{"compound": "Au₂Si", "space_group": "Cmcm, no. 63", "method": "WC", "density of states within about 0.2 eV of the Fermi level [states/eV per atom]": 0.198}
{"compound": "WPd3", "space_group": "P63/mmc", "method": "r2SCAN meta-GGA", "density of states within about 0.2 eV of the Fermi level [states/eV per atom]": 0.724}
{"compound": "Ag2ZnPbTe4", "space_group": "I-42m", "system": "at 1 GPa", "method": "WC", "density of states within about 0.2 eV of the Fermi level [states/eV per atom]": 0.350}
{"compound": "NbTiB₄", "space_group": "P6/mmm, no. 191", "method": "HSEsol+SOC", "density of states within about 0.2 eV of the Fermi level [states/eV per atom]": 0.201}
{"compound": "Ti₃Rh", "space_group": "Pm3̄m, no. 221", "method": "r2SCAN meta-GGA", "density of states within about 0.2 eV of the Fermi level [states/eV per atom]": 1.553, "mean Fermi velocity [10⁵ m/s]": 2.582}
{"compound": "Ti₂Zn₃Ga", "space_group": "Pmm2, no. 25", "method": "r2SCAN meta-GGA", "density of states within about 0.2 eV of the Fermi level [states/eV per atom]": 0.539, "Drude plasma energy (mean over directions) [eV]": 3.041, "resistivity times mean free path, ρλ (mean over directions) [10⁻¹⁶ Ω m²]": 17.36}
{"compound": "BaCaZnCd", "space_group": "F4̄3m, no. 216", "system": "constrained to the BaCaZnIn lattice", "method": "SCAN+rVV10", "density of states within about 0.2 eV of the Fermi level [states/eV per atom]": 0.792, "mean Fermi velocity [10⁵ m/s]": 4.389}
{"compound": "Pd5CdP", "space_group": "P4/mmm", "method": "HSEsol", "density of states within about 0.2 eV of the Fermi level [states/eV per atom]": 0.253}
{"compound": "Ta₄Pd₅Au", "space_group": "Cmmm, no. 65", "method": "r2SCAN meta-GGA", "density of states within about 0.2 eV of the Fermi level [states/eV per atom]": 0.581}
{"compound": "LaPtSn", "space_group": "P6̄m2, no. 187", "method": "r2SCAN meta-GGA", "density of states within about 0.2 eV of the Fermi level [states/eV per atom]": 0.462, "mean Fermi velocity [10⁵ m/s]": 4.758}
{"compound": "Hf₅Ni₃", "space_group": "P4/mmm, no. 123", "method": "r2SCAN meta-GGA", "density of states within about 0.2 eV of the Fermi level [states/eV per atom]": 0.791}
{"compound": "WNb₂VC₄", "space_group": "Pmm2, no. 25", "method": "DFT (PBEsol)", "density of states within about 0.2 eV of the Fermi level [states/eV per atom]": 0.778, "shear modulus (Hill average) [GPa]": 141.0, "Young's modulus (Hill average) [GPa]": 367.8, "Poisson's ratio (Hill average)": 0.304, "longitudinal speed of sound in a polycrystal [km/s]": 7.361, "transverse speed of sound in a polycrystal [km/s]": 3.905}
{"compound": "Hf₂GaN", "space_group": "R3m, no. 160", "system": "at p = 10 GPa", "method": "HSE06 hybrid DFT", "density of states within about 0.2 eV of the Fermi level [states/eV per atom]": 0.284, "mean Fermi velocity [10⁵ m/s]": 6.080}
{"compound": "Nb₂MoAl", "space_group": "P4₂/mmc, no. 131", "method": "DFT (PBEsol)", "density of states within about 0.2 eV of the Fermi level [states/eV per atom]": 1.144}
{"compound": "L12 CrNi₃", "method": "SCAN", "density of states within about 0.2 eV of the Fermi level [states/eV per atom]": 1.050, "mean Fermi velocity [10⁵ m/s]": 2.052, "spin polarisation near the Fermi level [%]": 70.69, "largest spin moment on one atom [μB]": 2.794}
{"compound": "TiSTe", "space_group": "P6̄m2, no. 187", "method": "DFT-LDA", "density of states within about 0.2 eV of the Fermi level [states/eV per atom]": 0.845, "largest spin moment on one atom [μB]": 0.000}